Simulation summary

Q: What does B2GP-PLYP-D3(BJ)//ωB97X-D3(BJ) give for the gas-phase dissociative electron attachment e⁻ + InMe3(NHMe2) → InMe2(NHMe2)⁻ (as loosely held pieces) + CH3 (remark: not checked against measurements)?
A: The 0 K thermochemical limit for the reaction is 1.98 eV.

Q: What does PBE0-D3(BJ)//ωB97X-D3(BJ) give for the gas-phase dissociative electron attachment e⁻ + MeCp → C5H4 (SMILES [C]1C=CC=C1) + CH3⁻ (parent molecule: methylcyclopentadienyl radical) (remark: not checked against measurements)?
A: The 0 K thermochemical limit for the reaction is 4.53 eV.

Task: estimate the CCSD(T)//ωB97X-D3(BJ) result for the fragmentation of an isolated GeF(OH)2 molecule into GeF(OH)⁻ and OH upon electron attachment (remark: not checked against measurements).
Answer: 0 K thermochemical limit for the reaction 1.63 eV

Q: What does r²SCAN-D4//ωB97X-D3(BJ) give for the gas-phase dissociative electron attachment e⁻ + Mo(NtBu)(OH) → Mo(NtBu)⁻ + OH (remark: not checked against measurements)?
A: The 0 K thermochemical limit for the reaction is 4.38 eV.

Q: What does ωB97M-V//ωB97X-D3(BJ) give for the gas-phase ion-pair formation e⁻ + TiCl(NH2) → Ti(NH2)⁺ + Cl⁻ + e⁻ (remark: not checked against measurements)?
A: The 0 K thermochemical limit for the reaction is 7.66 eV.

Task: estimate the CCSD(T)//ωB97X-D3(BJ) result for the gas-phase dissociative electron attachment e⁻ + styrene → Ph + C2H3⁻ (remark: not checked against measurements).
Answer: 0 K thermochemical limit for the reaction 4.27 eV

Task: estimate the r²SCAN-D4//ωB97X-D3(BJ) result for the gas-phase ion-pair formation e⁻ + In(allyl)Me2 → In(allyl)Me⁺ + CH3⁻ + e⁻ (remark: not checked against measurements).
Answer: 0 K thermochemical limit for the reaction 8.48 eV

Q: What does PBE0-D3(BJ)//ωB97X-D3(BJ) give for the gas-phase dissociative ionization e⁻ + CoCp(CO)(PH3) → CoCp(CO)⁺ + PH3 + 2 e⁻ (remark: not checked against measurements; the double hybrid and the other functionals disagree; a ground state's spin is unsure)?
A: The 0 K thermochemical limit for the reaction is 8.09 eV.